DFT results

[HSE06 hybrid DFT] monoclinic ZrO2 (space group P21/c), C on O's site next to Ge on Zr's site, charge -1, spin 1/2, on the O site with 4 Zr at a mean 2.21 Å, about C1 symmetry, nucleus: Zr with 6 O at 2.05 to 2.30 Å and 1 C at 2.37 Å, 2.37 Å from the atom with the most spin (remark: this charge is never the stable one): e²qQ/h (⁹¹Zr) = -30.5 MHz, quadrupole asymmetry parameter = 0.84, atomic spin population (Voronoi partitioning) = 0.065 electrons, s contribution to the site's PAW-sphere spin magnetisation = 0.012 electrons, Np↑ − Np↓ in the atom's PAW sphere = 0.007 electrons, Nd↑ − Nd↓ in the atom's PAW sphere = 0.035 electrons
[r2SCAN on HSE06 geometries] ZrSiO4 (space group I41/amd), F on O's site next to F on O's site, charge +1, spin 1/2, about C2 symmetry, nucleus: Zr with 6 O at 2.14 to 2.33 Å and 2 F at 2.32 Å, with the most spin (remark: not checked against measurements; this charge is never the stable one): e²qQ/h (⁹¹Zr) = -27.7 MHz